1. Mn11Cu7O24 [P1]: r²SCAN computed bandgap 0.39 eV
2. Cu2SrSiSe4 [I222]: r2SCANh computed bandgap 1.32 eV
3. rock-salt ZnO [Fm-3m]: r2SCAN+rVV10 computed bandgap 1.58 eV; vs measured: ZnO (hexagonal, P63mc): band gap = 3.35 eV
4. Cd8Mg7PbTe8Se8 [P1]: HSEsol computed bandgap 2.17 eV
5. HgLa2O2S2 [C2/m]: HSE06 computed bandgap 3.23 eV
6. defect chalcopyrite ZnGa2Se4 [I-4]: G0W0 with spin-orbit coupling computed bandgap 2.76 eV; vs measured: band gap = 2.2 eV (defect chalcopyrite, 298 K, approximate)
7. AlSe [R3m]: HSE06 computed bandgap 2.41 eV
8. RuZrH3 [Cmcm]: HSE06 computed bandgap 0.00 eV